Simulation summary

* orthorhombic Nb6Mo5Pt [Immm, no. 71], (001)-oriented surface, slab thickness = 13.5 Å: PET-OMat-S (machine-learned potential) surface energy γ 2.74 J/m2
* Co2PtNi3 [Amm2], (010) surface, 6.4 Å film: DFT (PBEsol) surface energy γ 2.61 J/m2